Computed values

Within vdW-DF-cx, Al6Ag2NiMo (space group Amm2) (-1% uniaxial strain along [100]) is found to have a calculated band gap of 0.00 eV.

SrTi3O7 (space group P21/m) (-1% uniaxial strain along [100]) was studied in evGW0@r2SCAN, where its calculated band gap equals 4.81 eV.

Within M06-2X, B4SbAsP2 (space group Pm) is found to have a calculated band gap of 3.15 eV.

PbSi6CGe6 (space group Cm) (-0.5% biaxial strain in the (001) plane) was studied in optB88-vdW, where its calculated band gap equals 0.00 eV.

Within AM05, Ag6SrAs2 (space group P4/mmm) is found to have a calculated band gap of 0.00 eV.

Sn3Np (space group Pm-3m) (+4.5% biaxial strain in the (001) plane, other dimensions held) was studied in HSE06 hybrid DFT, where its calculated band gap equals 0.00 eV. When unstrained Sn3Np (Pm-3m) is measured, the band gap is 0 eV (a metal, no gap).

ZrGe2S3Se3 (space group Cm) was studied in HSE06+D3(BJ), where its calculated band gap equals 0.00 eV.

Within GW (G0W0 from HSE06), monoclinic Ag2CO3 is found to have a calculated band gap of 2.82 eV. Experimentally, Ag2CO3 (P21/m) has a band gap of 2.5 eV (monoclinic).